First-principles data

cubic Hf4BN3 (space group Pm-3m, No. 221) by TPSS => density of states within about 0.4 eV of the Fermi level 0.273 states/eV per atom
tetragonal Ba2Mg4Sn3Sb (space group P-4m2, No. 115) by HSE06 (remark: doubtful) => density of states within about 0.4 eV of the Fermi level 0.194 states/eV per atom
tetragonal La8As5P (space group I-4, No. 82), La-site Zr (Zr_La) (9-fold site), 1 out of 16 by LDA => density of states within about 0.4 eV of the Fermi level 0.839 states/eV per atom
RhCo4 (space group P-6m2), Zn substituting for Co (site 4 of 5), 12.5% Zn by r2SCAN => density of states within about 0.4 eV of the Fermi level 0.708 states/eV per atom, spin polarisation near the Fermi level -49.35 %, net spin moment of the cell 14.15 μB, largest spin moment on one atom 2.100 μB